Simulation summary

DFT (PBEsol) run on Lu5YO9 (P3m1) (remark: without LO-TO splitting) finished: ω_max(Γ) = 545 cm⁻¹
MACE-MPA-0 (machine-learned potential) run on Ti2PtAuIn2 (P-6m2) (remark: without LO-TO splitting) finished: ω_max(Γ) = 194 cm⁻¹
SevenNet-0 (machine-learned potential) run on HfNi4Ga (Cmmm) (remark: without LO-TO splitting) finished: ω_max(Γ) = 385 cm⁻¹
DFT (PBEsol) run on ordered HgSe0.75S0.25 (Amm2), at 2 GPa (remark: without LO-TO splitting) finished: ω_max(Γ) = 259 cm⁻¹